Ga2ZnSnN4 (space group Pm) / r2SCAN / hole mass (harmonic mean over directions): 0.339 m_e
CsRbCaClI₃ (space group Imm2) / r2SCAN-L (remark: doubtful) / hole mass (harmonic mean over directions): 1.657 m_e
SnPtO₄ (space group I4₁md) / r2SCAN / hole mass (harmonic mean over directions): 2.095 m_e
Ca2SnGeCl8 (space group P-1) / rVV10 (remark: doubtful) / hole mass (harmonic mean over directions): 1.265 m_e
Cd₄MgZnSe₅Te (space group Cm) / r2SCAN-L / hole mass (harmonic mean over directions): 0.346 m_e
GaAl₂As₃ (space group Pmn2₁) / PBEsol / hole mass (harmonic mean over directions): 0.183 m_e / shear modulus (Hill average): 40.78 GPa / Young's modulus (Hill average): 102.8 GPa / Poisson's ratio (Hill average): 0.260 / Vickers hardness (empirical estimate): 6.157 GPa
Rb₄LiH₅ (space group R3̄m) / BLYP / hole mass (harmonic mean over directions): 1.506 m_e
AlIn₂GaS₂Se₄ (space group P1) / r2SCAN / hole mass (harmonic mean over directions): 1.259 m_e / highest zone-centre vibration of the computed cell: 482.2 cm⁻¹ / energy of mixing from InGaSSe2 and AlInSSe2 in the Cc structure: 0.497 meV/atom
Hf₂ZrSe₄S₂ (space group Cm) / r2SCAN / hole mass (harmonic mean over directions): 0.740 m_e / highest zone-centre vibration of the computed cell: 339.0 cm⁻¹ / energy of mixing from Hf2ZrS6 and Hf2ZrSe6 in the Cm structure: 4.478 meV/atom
AuSbO4 (space group C2/c) / PBEsol (remark: doubtful) / hole mass (harmonic mean over directions): 4.045 m_e
CdZn3O4 (space group P-4m2) / r2SCAN / hole mass (harmonic mean over directions): 0.388 m_e
LiScSnPbO₆ (space group R3) / r2SCAN+rVV10 (remark: doubtful) / hole mass (harmonic mean over directions): 2.308 m_e